HfFeGa$_2$ (Cmcm, #63); r²SCAN+rVV10; net spin moment: 0.44 μ_B/atom
CdMn3Se2Te2 (R3m), on the lattice of CdZn3Se2Te2; r2SCAN meta-GGA; net spin moment: 1.87 μ_B/atom